Simulation summary

Calculations on Ruddlesden-Popper barium orthostannate with r2SCAN (remark: doubtful) yield a κ_ph(300 K) perpendicular to the c axis of 6.841 W/m-K.

Calculations on ScGaCu2O4 in P-3m1 (superlattice period 1 + 1) with r2SCAN yield a κ_ph(300 K) perpendicular to the c axis of 14.54 W/m-K.

Calculations on Cd5MgSe3Te3 in P3m1 with PBEsol (remark: doubtful) yield a κ_ph(300 K) perpendicular to the c axis of 3.813 W/m-K.

With rVV10, we obtain for copper aluminum diselenide in R3m (remark: doubtful) a κ_ph(300 K) perpendicular to the c axis of 4.351 W/m-K and a c-axis lattice thermal conductivity at 300 K of 1.899 W/m-K.